At the PBEsol level, cubic BNbO4 in F-43m ((001)-plane biaxial strain: +2%, cell clamped out of plane) (remark: without LO-TO splitting) shows a highest optical phonon frequency at Γ of 1052 1/cm.
At the PBEsol level, cubic ZnTiF6 in Fm-3m (+1.5% equibiaxial strain in (001)) (remark: without LO-TO splitting) shows a highest optical phonon frequency at Γ of 649 1/cm.